First-principles data

a-La0.57Hf0.43O1.71 / r²SCAN+rVV10 (remark: a learned potential made the glass) / mean Born charge of Hf 4.80 e / mean Born charge of La 4.17 e / mean Born charge of O -2.59 e
amorphous Si49Al34Ca17 oxide / r²SCAN+rVV10 (remark: a learned potential made the glass) / mean Born charge of Al 2.66 e / mean Born charge of Ca 2.35 e / mean Born charge of O -1.71 e / mean Born charge of Si 3.13 e
amorphous Si86Zn14 oxide / r²SCAN+rVV10 (remark: a learned potential made the glass) / mean Born charge of O -1.63 e / mean Born charge of Si 3.22 e / mean Born charge of Zn 1.86 e
amorphous silicon strontium oxynitride (Si0.85Sr0.15O0.705N0.763) / r²SCAN+rVV10 (remark: a learned potential made the glass) / mean Born charge of N -2.21 e / mean Born charge of O -1.90 e / mean Born charge of Si 3.11 e / mean Born charge of Sr 2.54 e
a-Si0.39Zr0.31Ta0.3O2.15 / r²SCAN+rVV10 (remark: a learned potential made the glass) / mean Born charge of O -2.14 e / mean Born charge of Si 3.71 e / mean Born charge of Ta 5.51 e / mean Born charge of Zr 5.00 e
amorphous Al76Ti24 oxide / r²SCAN+rVV10 (remark: a learned potential made the glass) / mean Born charge of Al 2.94 e / mean Born charge of O -2.02 e / mean Born charge of Ti 4.29 e
amorphous Si38Zr36La26 oxide / r²SCAN+rVV10 (remark: a learned potential made the glass) / mean Born charge of La 4.16 e / mean Born charge of O -2.19 e / mean Born charge of Si 3.37 e / mean Born charge of Zr 4.82 e
amorphous silicon yttrium magnesium aluminum oxynitride (Si0.52Y0.21Mg0.17Al0.1O1.218N0.305) / r²SCAN+rVV10 (remark: a learned potential made the glass) / mean Born charge of Al 2.83 e / mean Born charge of Mg 2.10 e / mean Born charge of N -2.24 e / mean Born charge of O -1.94 e / mean Born charge of Si 3.15 e / mean Born charge of Y 3.63 e
a-LaAlOx (La:Al = 88:12) / r²SCAN+rVV10 (remark: a learned potential made the glass) / mean Born charge of Al 2.58 e / mean Born charge of La 4.03 e / mean Born charge of O -2.57 e
a-SiO2-PbO (molar ratio 43.1:56.9) / r²SCAN+rVV10 (remark: a learned potential made the glass) / mean Born charge of O -2.12 e / mean Born charge of Pb 2.85 e / mean Born charge of Si 3.31 e
a-Se0.84Sb0.09As0.07 / r²SCAN+rVV10 (remark: a learned potential made the glass) / mean Born charge of As 1.76 e / mean Born charge of Sb 2.67 e / mean Born charge of Se -0.43 e
a-Se0.53Sb0.29Te0.1Ge0.08 / r²SCAN+rVV10 (remark: a learned potential made the glass) / mean Born charge of Ge 2.64 e / mean Born charge of Sb 3.17 e / mean Born charge of Se -1.92 e / mean Born charge of Te -1.14 e
a-Si0.5B0.35P0.15O1.9 / r²SCAN+rVV10 (remark: a learned potential made the glass) / mean Born charge of B 2.31 e / mean Born charge of O -1.56 e / mean Born charge of P 3.45 e / mean Born charge of Si 3.29 e
a-N-Si-B (46 at.% Si and 5 at.% B, balance N, density 2.811 g/cm³) / r²SCAN+rVV10 (remark: a learned potential made the glass) / mean Born charge of B 1.76 e / mean Born charge of N -2.68 e / mean Born charge of Si 2.69 e
amorphous hafnium zirconium oxynitride (Hf0.91Zr0.09O0.878N0.748) / r²SCAN+rVV10 (remark: a learned potential made the glass) / mean Born charge of Hf 4.90 e / mean Born charge of N -3.34 e / mean Born charge of O -2.74 e / mean Born charge of Zr 4.97 e
a-Ga0.51Si0.3W0.19O1.94 / r²SCAN+rVV10 (remark: a learned potential made the glass) / mean Born charge of Ga 2.95 e / mean Born charge of O -1.75 e / mean Born charge of Si 3.36 e / mean Born charge of W 4.73 e
a-InZnOx (In:Zn = 61:39) / r²SCAN+rVV10 (remark: a learned potential made the glass) / mean Born charge of In 3.21 e / mean Born charge of O -2.14 e / mean Born charge of Zn 2.12 e
amorphous Si57B43 oxynitride with 17% N / r²SCAN+rVV10 (remark: a learned potential made the glass) / mean Born charge of B 2.16 e / mean Born charge of N -1.90 e / mean Born charge of O -1.64 e / mean Born charge of Si 3.22 e
a-Hf0.51La0.49O1.75 / r²SCAN+rVV10 (remark: a learned potential made the glass) / mean Born charge of Hf 4.78 e / mean Born charge of La 4.19 e / mean Born charge of O -2.56 e
amorphous silicon-carbon-nitrogen-hydrogen (49 at.% Si, 23 at.% C, 19 at.% N and 9 at.% H, density 2.643 g/cm³) / r²SCAN+rVV10 (remark: a learned potential made the glass) / mean Born charge of C -2.60 e / mean Born charge of H -0.43 e / mean Born charge of N -2.98 e / mean Born charge of Si 2.46 e
a-S0.53Ge0.29Sb0.18 / r²SCAN+rVV10 (remark: a learned potential made the glass) / mean Born charge of Ge 2.30 e / mean Born charge of S -1.95 e / mean Born charge of Sb 1.99 e
a-Hf0.77Al0.23O1.89 / r²SCAN+rVV10 (remark: a learned potential made the glass) / mean Born charge of Al 3.03 e / mean Born charge of Hf 4.86 e / mean Born charge of O -2.35 e
amorphous yttrium hafnium oxynitride (Y0.55Hf0.45O1.109N0.41) / r²SCAN+rVV10 (remark: a learned potential made the glass) / mean Born charge of Hf 4.47 e / mean Born charge of N -3.07 e / mean Born charge of O -2.57 e / mean Born charge of Y 3.82 e
a-Si0.53Zn0.18B0.16Al0.13O1.68 / r²SCAN+rVV10 (remark: a learned potential made the glass) / mean Born charge of Al 2.71 e / mean Born charge of B 2.14 e / mean Born charge of O -1.64 e / mean Born charge of Si 3.18 e / mean Born charge of Zn 2.01 e
a-Al0.78La0.12Sr0.1O1.45 / r²SCAN+rVV10 (remark: a learned potential made the glass) / mean Born charge of Al 2.66 e / mean Born charge of La 3.87 e / mean Born charge of O -1.92 e / mean Born charge of Sr 2.48 e
a-Si0.69Al0.31O1.84 / r²SCAN+rVV10 (remark: a learned potential made the glass; the cells have voids) / mean Born charge of Al 2.65 e / mean Born charge of O -1.63 e / mean Born charge of Si 3.17 e
a-Al0.54Y0.32Sr0.14O1.43 / r²SCAN+rVV10 (remark: a learned potential made the glass) / mean Born charge of Al 2.62 e / mean Born charge of O -2.02 e / mean Born charge of Sr 2.48 e / mean Born charge of Y 3.55 e
amorphous indium tin oxide (Sn/(In+Sn) = 0.22) / r²SCAN+rVV10 (remark: a learned potential made the glass) / mean Born charge of In 3.27 e / mean Born charge of O -2.13 e / mean Born charge of Sn 4.00 e
a-Se0.65Te0.28As0.07 / r²SCAN+rVV10 (remark: a learned potential made the glass) / mean Born charge of As 1.87 e / mean Born charge of Se -0.66 e / mean Born charge of Te 1.03 e
a-Ta0.51Te0.49O2.25 / r²SCAN+rVV10 (remark: a learned potential made the glass) / mean Born charge of O -2.42 e / mean Born charge of Ta 6.37 e / mean Born charge of Te 4.39 e
a-Al0.75Si0.25O1.63 / r²SCAN+rVV10 (remark: a learned potential made the glass) / mean Born charge of Al 2.79 e / mean Born charge of O -1.78 e / mean Born charge of Si 3.19 e
a-Ta0.4Al0.31Hf0.29O2.04 / r²SCAN+rVV10 (remark: a learned potential made the glass) / mean Born charge of Al 3.07 e / mean Born charge of Hf 5.00 e / mean Born charge of O -2.29 e / mean Born charge of Ta 5.80 e